Computed values

When Na impurity in ditantalum nitride (P-31m) (rich limits set by the pure elements or spontaneous vacancies, ignoring other compounds) is calculated with optB86b-vdW on r2SCAN geometries (remark: the same calculation in r2SCAN missed its lab check), the equilibrium E_a for Ta-vacancy-assisted diffusion from the ground-state site, Ta-rich is 6.35 eV and the activation energy for Ta-vacancy-mediated diffusion at equilibrium under N-rich conditions, referenced to the most stable site is 4.80 eV.